Computed values

| formula | symmetry | method | remark | result |
|---|---|---|---|---|
| V₆SiC₃ | #11 | r²SCAN | - | intermediate-to-maximum principal plasma frequency ratio 0.88; solar absorptance of a flat surface 42 %; visible light transmittance of a film 10 nm thick 21 %; localized surface plasmon resonance quality factor −ε_1/ε_2 at 633 nm 0.01; 633 nm reflectivity 57 %; polarization-dependent reflectance difference (633 nm) 2 points |
| Ti₃PtN₂ | #194 | r²SCAN | - | intermediate-to-maximum principal plasma frequency ratio 1; solar absorptance of a flat surface 37 %; visible light transmittance of a film 10 nm thick 25 %; localized surface plasmon resonance quality factor −ε_1/ε_2 at 633 nm 0.35; 633 nm reflectivity 59 %; polarization-dependent reflectance difference (633 nm) 6 points |
| Bi₇Rh₁₂Sr₂ | #174 | r²SCAN | - | intermediate-to-maximum principal plasma frequency ratio 0.70; solar absorptance of a flat surface 44 %; visible light transmittance of a film 10 nm thick 28 %; localized surface plasmon resonance quality factor −ε_1/ε_2 at 633 nm 0.07; 633 nm reflectivity 54 %; polarization-dependent reflectance difference (633 nm) 6 points |
| TiS₅ | #63 | r²SCAN+D4 | only rough, in a semimetal | intermediate-to-maximum principal plasma frequency ratio 0.60 |
| Ti2CN | R-3m | r²SCAN | - | intermediate-to-maximum principal plasma frequency ratio 1; solar absorptance of a flat surface 47 %; visible light transmittance of a film 10 nm thick 51 %; localized surface plasmon resonance quality factor −ε_1/ε_2 at 633 nm 0.00; 633 nm reflectivity 28 %; polarization-dependent reflectance difference (633 nm) 1 points |
| SnCoHo | #62 | r²SCAN | - | intermediate-to-maximum principal plasma frequency ratio 0.96; solar absorptance of a flat surface 52 %; visible light transmittance of a film 10 nm thick 31 %; localized surface plasmon resonance quality factor −ε_1/ε_2 at 250 nm 0.124; 250 nm reflectivity 43 %; polarization-dependent reflectance difference (250 nm) 8 points |
| Bi₃Se₄ | #166 | r²SCAN+D4 | - | intermediate-to-maximum principal plasma frequency ratio 1; solar absorptance of a flat surface 51 %; polarization-dependent reflectance difference (1064 nm) 1 points |
| Tl₇Tm | #225 | r²SCAN | - | intermediate-to-maximum principal plasma frequency ratio 1; solar absorptance of a flat surface 19 %; visible light transmittance of a film 10 nm thick 23 %; localized surface plasmon resonance quality factor −ε_1/ε_2 at 633 nm 1.47; 633 nm reflectivity 81 %; polarization-dependent reflectance difference (633 nm) 0 points |
| Cr₂NiTe₄ | #227 | r²SCAN | - | intermediate-to-maximum principal plasma frequency ratio 1; solar absorptance of a flat surface 58 %; visible light transmittance of a film 10 nm thick 43 %; localized surface plasmon resonance quality factor −ε_1/ε_2 at 532 nm 0.00; 532 nm reflectivity 35 %; polarization-dependent reflectance difference (532 nm) 0 points |
| Rh₆CaAs₄ | #187 | r²SCAN | - | intermediate-to-maximum principal plasma frequency ratio 1; solar absorptance of a flat surface 48 %; visible light transmittance of a film 10 nm thick 21 %; localized surface plasmon resonance quality factor −ε_1/ε_2 at 633 nm 0.00; 633 nm reflectivity 50 %; polarization-dependent reflectance difference (633 nm) 4 points |
| Sc₆BiSe₅ | #12 | r²SCAN | - | intermediate-to-maximum principal plasma frequency ratio 0.98; solar absorptance of a flat surface 51 %; visible light transmittance of a film 200 nm thick 0.00 %; localized surface plasmon resonance quality factor −ε_1/ε_2 at 555 nm 0.00; 555 nm reflectivity 24 %; polarization-dependent reflectance difference (555 nm) 2 points |
| Pd₂₁Ge₈ | #88 | r²SCAN+rVV10 | - | intermediate-to-maximum principal plasma frequency ratio 1; solar absorptance of a flat surface 39 %; visible light transmittance of a film 10 nm thick 24 %; localized surface plasmon resonance quality factor −ε_1/ε_2 at 633 nm 0.26; 633 nm reflectivity 60 %; polarization-dependent reflectance difference (633 nm) 2 points |